Calculated properties

Task: estimate the r2SCAN result for Al2W2O7 [C2/m].
Answer: density of electronic states g(E) within roughly 0.4 eV on either side of the Fermi level 0.248 states/eV per atom

Task: estimate the PBEsol result for T′-type La326 (-2.4% biaxial strain in the (001) plane).
Answer: density of electronic states g(E) within roughly 0.4 eV on either side of the Fermi level 0.335 states/eV per atom, strain energy per atom 17.92 meV per atom and average in-plane stress (σxx + σyy)/2 (tensile > 0) -9.133 GPa